At the PBEsol ΔSCF on r2SCAN+rVV10 geometries level, a surface Zn atom (bonded to 3 O, and to N of the adsorbate; 1.0 Å below the adsorbate-free surface's top heavy atom) beside intact adsorbed HfCp(NMe2)3 on hydroxylated wurtzite ZnO(0001), with 5.6 bridging OH per nm² (coverage 0.92 per nm²) (remark: its lab check passed, but had no case like this; the slab has an unscreened polarization field; partly dissociated, with a bond stretched by over 18%; the slab's own field lowers the top's lines by roughly 0.2 eV against the substrate's; its calibration, in a metal, may not carry over; a bond of the surface opens; less sure, as electrons probably drifted into a level that the hole pulls down) shows a Zn 2p3/2 BE (vs. E_vac of the adsorbate-free surface, one-point calibration to experiment) of 1024.11 eV.